wurtzite AlN with Ca on 8.33% of the cation sites and Si on 8.33% of the cation sites, (0001) film at +3% biaxial strain, one quasi-random Al40Ca4Si4N48 cell, uniform polarization reversal through the layered hexagonal structure; PBEsol (remark: the same calculation in r2SCAN+rVV10 missed its lab check; real films switch at far lower fields); ideal coercive field from the steepest point of the switching energy profile, forward: 23.5 MV/cm; Ec (intrinsic, max. path slope, backward): 23.7 MV/cm